First-principles data

[DFT-HSE06] wurtzite aluminium nitride (P6₃mc), nearest-neighbor Ge_{Al}–Sc_{Al} pair, charge 0, spin 1/2, about C1 symmetry, nucleus: N with 2 Al at 1.84 to 1.86 Å, 1 Ge at 1.89 Å and 1 Sc at 2.08 Å, 1.89 Å from the atom with the most spin (remark: this charge is never the stable one; the sign means little, as η is near 1): e²Qq/h (¹⁴N) = 1.91 MHz, asymmetry parameter of the electric-field-gradient (EFG) tensor = 0.94
[r2SCAN on HSE06 geometries] wurtzite gallium mononitride (P6₃mc), nearest-neighbor Sc_{Ga}–V_{Ga} pair, charge -2, spin 1/2, about C1 symmetry, nucleus: N with 3 Ga at 1.92 to 1.93 Å, with the most spin: e²Qq/h (¹⁴N) = 3.62 MHz, local spin population from Voronoi analysis = 0.793 electrons